1. tetragonal SrCo2As2(101) (space group I4/mmm, no. 139), 7.4 Å thin film: r2SCAN net spin moment 0.06 μ_B/atom
2. L21 Co2MnSi(110), 3.9 Å thin film: PBE net spin moment 1.14 μ_B/atom
3. orthorhombic CoNi4Al3Si2 (space group Amm2, no. 38): BLYP net spin moment 0.03 μ_B/atom
4. MnAlGe, (100) film, about 10 Å thick: r2SCAN net spin moment 0.94 μ_B/atom
5. tetragonal H4Pb2CuO4Cl2 (space group P4mm, no. 99): PBEsol net spin moment 0.08 μ_B/atom
6. monoclinic IrCo4 (space group C2/m, no. 12): PBE net spin moment 1.39 μ_B/atom
7. orthorhombic TiMnSi2 (space group Pmn2_1, no. 31): PBEsol net spin moment 0.23 μ_B/atom
8. tetragonal CoNiFe14N4 (space group I4/mmm, no. 139): HSE06 net spin moment 2.10 μ_B/atom